H-covered Si(001)-2×1, band of the symmetric B-H stretch of BH2 bonded to Ge and Si (one mode per cell) at the reacting site after the step BH3(g) + H* → BH2* + H2(g) (at a surface Ge atom next to Si), 2.4 nm² cell / PBEsol (remark: not checked against measurements; the product may have lower forms) / IIR per cell (E ⊥ surface): 2.3 km/mol
a-SiO2 (4.1 OH/nm²), band of the bend of OH bonded to Si (mixed with the Si-O stretch of OH bonded to Si; motion of the slab's own bonds; the higher in wavenumber of 2 such; one mode per cell) at the reacting site before the step O-H* + Si(nPr)Cl3 → O-Si(nPr)Cl2* + HCl, 1.5 nm² cell / PBEsol (remark: not checked against measurements; one small patch, and a learned potential made the glass; less sure, as it couples to atoms that were held; rough, from few k-points) / IIR per cell (in-plane, x + y): 280 km/mol